| crystal | space group | system | theory | calculated E_gap [eV] | expt. |
|---|---|---|---|---|---|
| triclinic C14H10As4 | P-1 | - | revPBE0 | 2.35 | - |
| hexagonal Ti2S | P6_3/mmc | lattice parameters set to Ti2Se values | HSE06 | 0.00 | unstrained Ti2S (Pnnm): band gap = 0 eV (metallic, no gap) |
| Al2Ti2O7 | C2/c | +0.75% uniaxial strain along [001] | r²SCAN | 4.05 | - |
| Os3Ge | Pm-3m | on the lattice of Fe3Ge | MVS | 0.00 | - |